Simulation summary

Q: What does r2SCAN give for the (100) surface of Ga5P2Sb3 (Imm2) (4.1 Å film)?
A: The E_surf is 0.49 J m-2.

Q: What does r²SCAN+rVV10 give for a cubic InZnScY(110) slab (F-43m, #216) (5.0 Å film)?
A: The E_surf is 1.26 J m-2.

Task: estimate the r2SCAN result for Ti incorporated on the vanadium sublattice (Ti_V) in tetragonal Au2VNb2 (I4/mmm, #139) (1 in 5).
Answer: cell length a 3.325 angstrom, length of lattice vector c 15.30 angstrom, mean distance between the dopant and its 14 nearest neighbours 2.977 angstrom and volumetric strain based on volume per atom 0.735 %

Q: What does OFR2 give for monoclinic VHfTa8B12 (C2/m, #12) (remark: doubtful: it includes the strain energy of another functional's geometry)?
A: The excess enthalpy over a mechanical mixture of Cmmm Ta4VB6 and Cmmm Ta4HfB6 is 6.900 meV/atom.

Q: What does LDA give for a trigonal Cu2Pd3Mg(10-10) slab (P-3m1, #164) (3.7 Å film) (remark: doubtful)?
A: The electronic DOS in a window of about ±0.2 eV centered on the Fermi energy is 0.362 states/eV per atom.

Task: estimate the r²SCAN+rVV10+SOC result for Se substituting for Te in ScPd5Te (P4/mmm) (1 in 4) (remark: doubtful: it includes the strain energy of another functional's geometry).
Answer: energy of substitution 0.14 eV

Q: What does r2SCAN give for a neutral Ag-on-Y antisite in Y3Pd3Ag2 (P63/mcm) (32-atom cell, from the pure elements)?
A: The defect formation energy is 1.44 eV.

Q: What does HSE06 give for the (100) surface of Cs2UO4 (I4/mmm) (6.5 Å film)?
A: The ionization potential is 3.92 eV.

Task: estimate the r²SCAN+D3(BJ) result for monoclinic CuPdBr6 (C2/m, #12).
Answer: V/N 27.6 Å3/atom

Q: What does PBEsol give for Mg substituting for Ti in TiWSi (Pnma) (1 in 8)?
A: The electronic DOS in a window of about ±0.4 eV centered on the Fermi energy is 0.415 states/eV per atom.

Q: What does r²SCAN+rVV10 give for the (10-11) surface of Sn4Bi2P (R-3m) (3.7 Å film)?
A: The theoretical band gap is 0.00 eV.

Task: estimate the r2SCAN result for Zn incorporated on the In sublattice (Zn_In) in hexagonal InV4C2Sb (P-6m2, #187) (1 in 4).
Answer: electronic DOS in a window of about ±0.4 eV centered on the Fermi energy 0.735 states/eV per atom

Task: estimate the r2SCAN result for tetragonal Ni8PdPtFe2 (P4/mmm, #123).
Answer: cell length a 3.646 angstrom and length of lattice vector c 10.49 angstrom

Q: What does HSE06 give for I incorporated on the Te sublattice (ITe) in tetragonal HgCd2MgTe4 (I-4, #82) (1 in 16)?
A: The theoretical widest band gap in the vicinity of the Fermi level is 1.419 eV and the theoretical energy gap between occupied and unoccupied states is 0.000 eV.

Q: What does vdW-DF3-opt2 give for tetragonal Sn2CdBeAs4 (I-42m, #121) (remark: doubtful: it includes the strain energy of another functional's geometry)?
A: The ΔHf is -0.15 eV atom⁻¹.

Q: What does rev-vdW-DF2 give for Re incorporated on the Cu sublattice (ReCu) in cubic AlCu2Ti (Fm-3m, #225) (1 in 16)?
A: The electronic DOS in a window of about ±0.4 eV centered on the Fermi energy is 0.434 states/eV per atom.

Q: What does r2SCAN give for an orthorhombic Cr3C(001) slab (Pnma, #62) (8.9 Å film)?
A: The electronic DOS in a window of about ±0.2 eV centered on the Fermi energy is 0.729 states/eV per atom.

Task: estimate the HSE12s result for the (11-20) surface of MnFe2Ni (P3m1) (3.7 Å film) (remark: doubtful: the cells may differ in a second way, such as a distortion that only some of them made, so their differences needn't come from the stated change).
Answer: electron work function 3.51 eV

Q: What does HSE06 give for rhombohedral Pb3SrNaB3N6 (R-3m, #166)?
A: The theoretical band gap is 0.76 eV.

Task: estimate the r²SCAN+D3(BJ) result for MgScCu2Ga2 (P-3m1).
Answer: V/N 15.6 Å3/atom

Task: estimate the r²SCAN+rVV10 result for Fe substituting for Sb (next to 3 Se and 3 Te) in Sb2Se2Te (R3m) (1 in 14).
Answer: energy of substitution 0.41 eV

Q: What does PBEsol give for α-molybdenum diboride?
A: The electronic DOS in a window of about ±0.4 eV centered on the Fermi energy is 0.479 states/eV per atom.

Q: What does HSE06 give for a neutral Se antisite on the S site (SeS) (site 3 of 4) in triclinic Cd8S4SeTe3 (P1, #1) (32-atom cell, from the pure elements) (remark: doubtful: it includes the strain energy of another functional's geometry)?
A: The defect formation energy is -0.03 eV.

Task: estimate the LAK result for a neutral Pt antisite on the Sb site (PtSb) in cubic PtMgLiSb (F-43m, #216) (32-atom cell).
Answer: electronic DOS in a window of about ±0.4 eV centered on the Fermi energy 0.188 states/eV per atom